Calculated properties

Compound; System; Method; Remark; Calculated mean energy of the lowest minority-spin impurity band in the gap (above the valence band edge) [eV]; Calculated bottom of the lowest minority-spin impurity band in the gap (above the valence band edge) [eV]; Calculated top of the lowest minority-spin impurity band in the gap (above the valence band edge) [eV]; Filling of the lowest minority-spin impurity band in the gap [%]; Share on Hg of the lowest minority-spin impurity band in the gap [%]; Share on Hg's neighbors of the lowest minority-spin impurity band in the gap [%]
GaN (P63mc) with Hg on 6.25% of the Ga sites (2.7×10²¹ cm⁻³); periodic array of neutral dopants, at the undoped r2SCAN lattice, no spin-orbit coupling; r2SCAN; "not checked against measurements; the valence band edge is ill-defined"; 0.07; -0.17; 0.85; 85; 18; 47